Zr3C2N (10-10) surface in P-3m1, 11.4 Å thick
functional: GGA-PBEsol
density of electronic states g(E) within roughly 0.2 eV on either side of the Fermi level: 0.503 states/eV per atom